Calculated properties

When P on Si's site next to P on Si's site in β-Si3N4 (P63/m) (charge +1, spin 1/2, about C1 symmetry, nucleus: N with 1 P at 1.69 Å and 2 Si at 1.72 to 1.76 Å, 1.69 Å from the atom with the most spin) is calculated with HSE06 (remark: this charge is never the stable one), the nitrogen-14 hyperfine interaction tensor eigenvalue closest to zero is 43.3 MHz, the intermediate-magnitude principal value of the ¹⁴N hyperfine tensor is 44.5 MHz, the A(¹⁴N) principal value (largest in magnitude) is 57.0 MHz and the core-polarization correction to the ¹⁴N Fermi-contact hyperfine coupling is -2.89 MHz.